Computed values

When the GaAl2As3 (10-10) surface (P63mc, #186) (thickness t = 10.4 Å) is calculated with r2SCAN+SOC, the computed minimum vertical band gap is 1.557 eV.
When the SnGeSi (010) surface (Imma, #74) (H-terminated 6.3 Å slab) is calculated with GAM, the computed minimum vertical band gap is 0.543 eV.